Computed values

hydroxylated α-cristobalite SiO2(101) (single silanols, 4.9 OH/nm²), band of the torsion of OH bonded to Si (the higher in wavenumber of 2 such; one mode per cell) at the reacting site after the step Hf-O-H* + GaMe3 → Hf-O-GaMe2* + CH4 (earlier: HfCl4 binds at O-H and loses Cl as HCl, then H2O replaces the grafted group's Cl with OH, releasing HCl (three times)), 1.6 nm² cell; r2SCAN+rVV10 (remark: not checked against measurements; the product may have lower forms); surface-normal component of the infrared intensity per cell 5.0 km/mol